2H-BaMnO3 (space group P63/mmc), -2% biaxial strain in the (10-10) plane by GGA-PBEsol (remark: not the ground state) => magnetic moment 0.50 μB per atom
InSc2BN4 (space group I-4m2) by DFT-LDA => hole mass (harmonic mean over directions) 0.518 m_e
YAlO3 (yttrium orthoaluminate) (space group Imma) by GGA-PBEsol => calculated band gap 4.37 eV
MgZnCl4, nanosheet by GGA-PBEsol => electron affinity 2.96 eV
Ruddlesden-Popper strontium orthostannate (space group I4/mmm), biaxial ε∥ = -2.4%, (100) plane by rigid-ion Morse (force field) => energy relative to the unstrained cell 13.87 meV/atom, mean in-plane stress, positive in tension -6.468 GPa
CaCu2GeSe4 (space group I-4), lattice fixed to that of CaCu2SnSe4 by GGA-PBEsol => mean distance to the nearest neighbour 2.503 Å, mean distance from the Ge site to its 4 nearest neighbours 2.458 Å
Ge3Sn (space group P-4m2) by GGA-PBE => volume 26.9 Å³ per atom
Y2CoSn8 (space group P4/mmm) by r²SCAN+rVV10 => lowest optical phonon at the zone centre (negative if imaginary) 35.70 cm⁻¹
FePdNi6 (space group P4/mmm), +1.5% biaxial strain in the (001) plane by GGA-PBEsol (remark: doubtful) => magnetic moment 0.84 μB per atom
Zn2HgSn (space group Cm) by GGA-PBEsol => density of states at the Fermi level 0.328 states/eV per atom
MgHfFe2Pt2 (space group Imm2) by MACE-MPA-0 (machine-learned potential) => formation energy -0.52 eV per atom
GaAlN2 (space group P3m1), biaxial ε∥ = -0.8%, (0001) plane by r²SCAN => lattice constant a 3.122 Å, lattice constant c 15.33 Å, density 4.803 g/cm³, mean distance to the nearest neighbour 1.904 Å, shortest distance from Al to its first shell of neighbours 1.890 Å, longest distance from Al to its first shell of neighbours 1.898 Å